Computed values

A C atom (in CH3; bonded to 3 H, and to 3 Mo of the surface) of reacted HfCp2Me2 (split into C11H13Hf (on O) and CH3 (on Mo)) on Mo(110), with half a layer of O in threefold hollows (2×1) (coverage 0.89 per nm²) was studied in r2SCAN+rVV10 (remark: other products may be lower), where its minimum bond distance r_min(C–H) equals 1.10 angstrom, its max. C-H bond distance equals 1.11 angstrom, its closest C–Mo contact distance to the surface equals 2.30 angstrom, its length of the longest bond from carbon to surface molybdenum equals 2.62 angstrom and its height above the topmost non-hydrogen atom of the adsorbate-free surface equals 0.7 angstrom. Within scalar-relativistic r2SCAN, a single gas-phase pair of neutral Se and W atoms (lowest electronic state found, relative to the separate atoms) (remark: not checked against measurements; lacks spin-orbit coupling, which matters here) is found to have an interatomic potential at 1.6 Å of 9.363 eV, an interatomic potential at 1.8 Å of 0.304 eV, an interatomic potential at 2 Å of -2.972 eV and an interatomic potential at 2.2 Å of -3.992 eV.